| Formula | System | Method | Remark | Cl-Zn separation at the saddle point (bond formed in the reaction) [Å] | Nb-F separation at the saddle point (bond formed in the reaction) [Å] | Interatomic Nb-Cl distance in the activated complex (bond cleaved by the reaction) [Å] | Lower bound on the imaginary frequency of the first-order saddle point [1/cm] |
|---|---|---|---|---|---|---|---|
| ZnF2(110) surface | ligand transfer F* + NbCl5 → Cl* + NbFCl4, which hands Cl to a top Zn atom (originally bonded to 5 F), 1.65 nm² slab cell | r2SCAN+rVV10 | the saddle may be that of another motion | 2.40 | 1.96 | 3.60 | 30 |